At the r²SCAN ΔSCF on r²SCAN+rVV10 geometries level, a C atom (in a molecule with no bond to the surface; bonded to N and 2 C) of intact adsorbed aniline on Ru(0001) slab with H adatoms in threefold fcc sites at full monolayer coverage (coverage 0.99 per nm²) (remark: not checked against measurements) shows an initial-state part of the C 1s shift (relative to C bonded to N and 2 C in gaseous aniline, after adding the adsorbate-free surface's work function) of 0.79 eV.

According to r²SCAN ΔSCF on r²SCAN+rVV10 geometries, a C atom (bonded to H and 2 C, and to La of the surface) of intact adsorbed acetylacetone (enol) on clean (0001) surface of hexagonal La₂O₃ (coverage 0.83 per nm²) (remark: not checked against measurements; at best metastable, as a reacted form is lower) has an initial-state part of the C 1s shift (relative to C bonded to H and 2 C in gaseous Hacac) of -0.49 eV.

At the r²SCAN ΔSCF on r²SCAN+rVV10 geometries level, a C atom (in C5H5Co; bonded to H, 2 C and Co; one of 5 alike) of the adsorbed product of the step O-H* + CoCp2 → O-Co(C5H5)* + CpH on hydroxylated monoclinic HfO2(-111), with 2.3 terminal OH and 2.3 bridging OH per nm² (coverage 0.76 per nm²) (remark: not checked against measurements; the product may have lower forms; functionals disagree widely) shows an initial-state part of BE(C 1s) − BE(1s of C bonded to 4 H in CH₄ gas) of 1.23 eV.

According to r²SCAN ΔSCF on r²SCAN+rVV10 geometries, a C atom (bonded to O, and to 2 N of the surface) of intact adsorbed CO on bare β-Si3N4(10-10) (coverage 0.76 per nm²) (remark: not checked against measurements; a bond of the surface opens) has an initial-state term of ΔEB(C 1s) relative to C attached to O in CO gas of 1.94 eV.

According to r²SCAN ΔSCF on r²SCAN+rVV10 geometries, a C atom (in C5HF6O2; bonded to 3 F and C; C-F 1.33 to 1.35 Å, C-C 1.54 Å) of reacted hexafluoroacetylacetone (enol) (split into C5HF6O2 (on Y) and H (on O)) on fluorinated bixbyite Y₂O₃(111) slab with 3.1 bridge-site F atoms per nm² of surface (coverage 0.52 per nm²) (remark: not checked against measurements; other products may be lower) has an initial-state part of the C 1s shift (relative to C bonded to 3 F and C in gaseous Hhfac, 1.34, 1.34, 1.34 and 1.52 Å from its heavy neighbours) of -0.61 eV.

According to r²SCAN ΔSCF on r²SCAN+rVV10 geometries, a C atom (in a molecule with no bond to the surface; bonded to 2 H, N and C; one of 3 alike) of intact adsorbed NEt3 on adsorbate-free Cu(111) (coverage 1.14 per nm²) (remark: not checked against measurements) has an initial-state part of the C 1s shift (relative to C bonded to 2 H, N and C in gaseous NEt3, after adding the adsorbate-free surface's work function) of 1.51 eV.

According to r²SCAN ΔSCF on r²SCAN+rVV10 geometries, a C atom (in C9H24N3Zr; bonded to 3 H and N; one of 3 alike) of the adsorbed product of the step Zr(NEtMe)4 → Zr(NEtMe)3* + NEtMe* on bare, unpassivated (100) TiN (coverage 0.86 per nm²) (remark: not checked against measurements; the product may have lower forms) has an initial-state part of the C 1s shift (relative to C bonded to 3 H and N in gaseous Zr(NEtMe)4, a mean over 4 such atoms, after adding the adsorbate-free surface's work function) of 0.50 eV.

According to r²SCAN ΔSCF on r²SCAN+rVV10 geometries, a C atom (in a molecule with no bond to the surface; bonded to 2 O and C) of intact adsorbed CF3COOH on Si(100)-(2×1) with every dimer capped by one OH and one H, the OH groups aligned on one side of the row (coverage 0.85 per nm²) (remark: not checked against measurements; the surface is metastable, as it has a lower form; at best metastable, as a reacted form is lower) has an initial-state C 1s binding energy shift with respect to C bound to 2 O and another C in gaseous CF₃COOH of -0.22 eV.

At the PBEsol ΔSCF on HSE06 geometries level, a C atom (bonded to 1 C at 1.55 Å and 3 Si at 1.89 to 1.94 Å; bonded to the added C; 1.3 Å into the 4H-SiC from the interface) at C on Si's site (charge -1; spin moment 1 μB; 2.3 Å into the 4H-SiC from the interface) in a stack of SiO2 on 4H-SiC(1-100) (remark: atoms' shifts narrowly missed their lab check; one small model of the interface) shows a C 1s ΔBE (initial-state part, ref. mean BE inside 4H-SiC without the defect) of 0.07 eV and a C 1s CLS, final-state part (ref. mean line inside defect-free 4H-SiC) of 0.16 eV.

At the r²SCAN ΔSCF on r²SCAN+rVV10 geometries level, a C atom (in C5HF6O2; bonded to 3 F and C; C-F 1.33 to 1.37 Å, C-C 1.54 Å) of reacted hexafluoroacetylacetone (enol) (split into C5HF6O2 (on In) and H (on O)) on OH-terminated bixbyite In₂O₃(111) with a bridging OH density of 3.4 nm⁻² (coverage 0.56 per nm²) (remark: not checked against measurements; other products may be lower) shows an initial-state part of the C 1s shift (relative to C bonded to 3 F and C in gaseous Hhfac, 1.32, 1.34, 1.35 and 1.54 Å from its heavy neighbours) of -0.46 eV.

According to r²SCAN ΔSCF on r²SCAN+rVV10 geometries, a C atom (in a molecule with no bond to the surface; bonded to 3 H and Pt; one of 3 alike) of intact adsorbed Pt(MeCp)Me3 on bare NiAl(110) (coverage 1.08 per nm²) (remark: not checked against measurements) has an initial-state part of the C 1s shift (relative to C bonded to 3 H and Pt in gaseous Pt(MeCp)Me3, after adding the adsorbate-free surface's work function) of 0.72 eV.

According to r²SCAN ΔSCF on r²SCAN+rVV10 geometries, a C atom (in COS; bonded to O and S, and to C of the surface) of reacted COS (turned into C2H3OS (with CH3 from the slab, on Si)) on (101) face of alpha-cristobalite SiO₂ with 2.4 O-bound trimethylsilyl groups and 2.4 OH groups per square nanometre (coverage 0.61 per nm²) (remark: not checked against measurements; one of several forms of this termination; other products may be lower) has a ΔBE_i(C 1s) vs. gas-phase COS, C bonded to O and S of -1.00 eV.